Computed values

crystal; space group; case; functional; remark; result
Mg2ScTaO6; R3, #146; V_O^{0} (site 2 of 2), relative to the pure elements, supercell of 40 atoms; GGA-PBEsol; -; defect formation energy 6.52 eV
TiAl3N4(100) slab; I4/mmm, #139; film thickness 10.3 Å; TM; doubtful: it includes the strain energy of another functional's geometry; surface energy 1.66 J/m²
CuZrF6(001) slab; C2/m, #12; film thickness 12.4 Å; r2SCAN+rVV10; -; largest spin moment on one atom 0.832 μB
TiNb2Ga4; I4/mmm, #139; -; optB88-vdW; -; theoretical band gap 0.00 eV